Calculated properties

Task: estimate the r2SCAN meta-GGA result for tetragonal Hf2Pd2Ge (space group P4/mbm).
Answer: electric field gradient (EFG) Vzz at hafnium nuclei -21.1 ×10²¹ V/m², Hf quadrupolar asymmetry parameter ηQ 0.98, absolute value of the nuclear quadrupole coupling constant of hafnium 1717 MHz, highest Hf NQR frequency 330 MHz, electric field gradient (EFG) Vzz at palladium nuclei -5.43 ×10²¹ V/m² and Pd quadrupolar asymmetry parameter ηQ 0.65

Q: What does r2SCAN meta-GGA give for cubic Y12Co6Pd (space group Im-3)?
A: The N_4d(EF) of Y in states/(eV·Y atom) is 0.76, the N_3d(EF) of Co in states/(eV·Co atom) is 0.54 and the N_4d(EF) of Pd in states/(eV·Pd atom) is 0.074.